Calculated properties

We ran r2SCAN+rVV10 on monoclinic Rb₃AuBrCl in P2₁/m and found that its mean Bader basin volume (Rb) is 29.4 Å³, its mean Bader basin volume (Au) is 52.4 Å³, its mean Bader basin volume (Br) is 47.0 Å³ and its mean Bader basin volume (Cl) is 40.6 Å³.